Calculated properties

orthorhombic CdBaSiSe4 (space group I222) was studied in HSE06, where its theoretical direct gap Eg^dir equals 2.94 eV and its theoretical band gap in the presence of spin-orbit coupling equals 2.83 eV.
Within r2SCAN, the (001) surface of CsKYSc8Zr5N16 (space group P2/m) (another cut) is found to have an E_surf of 1.73 J/m^2.
trigonal Zn3BaO4(11-22) (space group P3_121) was studied in band alignment in G0W0 (on r²SCAN's bands) (remark: from the mean of two faces 1.0 eV apart), where its ionisation potential of the most stable crystal face from one-shot GW equals 6.32 eV and its electron affinity from one-shot GW equals 2.82 eV.
Within r2SCAN, SrNb3O6 (space group P-6) is found to have a modulus of rigidity (G) of 53 GPa and a modulus of elasticity of 137 GPa.